DFT results

gaseous Sc(OH)(OEt)2, name: diethoxo(hydroxo)scandium / ωB97X-D3(BJ) / shortest centre–ligand Sc–O bond distance: 1.872 Å / longest centre–ligand distance r_max(Sc–O): 1.886 Å / smallest O–Sc–O valence angle: 118 degrees / widest angle at scandium between two Sc–O bonds: 121 degrees